Q: What does r²SCAN+rVV10 give for Cl12 K2 Pb5 (C2/m, #12)?
A: The Cl 3p-band center vs. VBM (occupied states) is -1.68 eV.

Q: What does r2SCAN meta-GGA give for CuGeIrS4 (Imma)?
A: The Ir 5d-band center vs. VBM (occupied states) is -3.04 eV, the number of 3p electrons per sulfur atom in filled states is 4.5 and the S 3p-band center vs. VBM (occupied states) is -4.02 eV.

Task: estimate the r²SCAN+rVV10 result for Ge1 In2 Te1 (I-42d, #122).
Answer: Ge 4p-band center vs. VBM (occupied states) -2.24 eV, number of 5s electrons per tellurium atom in filled states 1.7, Te 5s-band center vs. VBM (occupied states) -11.43 eV, number of 5p electrons per tellurium atom in filled states 4.3 and Te 5p-band center vs. VBM (occupied states) -2.91 eV

Task: estimate the r²SCAN+rVV10 result for Cs5 I6 Tl1 (C2/m, #12).
Answer: I 5p-band center vs. VBM (occupied states) -0.71 eV